Simulation summary

formula & symmetry & method & calculated minimum direct energy gap [eV] \\
\hline
VOCl3 & No. 39 & HSE06+D3(BJ) & 3.919 \\